Calculations on an added Al atom in pentatitanium trisilicide (P63/mcm) (in a Si site, the original Si pushed off it) with DFT-r2SCAN yield a magnetic moment of Al of 0 μB, a relaxation volume of 16.6 Å³, a shortest Al-Ti distance of 2.65 Å and a shortest Al-Si distance of 2.92 Å.